Calculated properties

intermetallic Hf2CoNi6 (space group C2/m, #12) by PBEsol+DMFT => maximum dynamically screened moment of a d shell in the paramagnetic state 0.377 μB, max. instantaneous d moment 1.463 μB, quasiparticle mass enhancement 1.498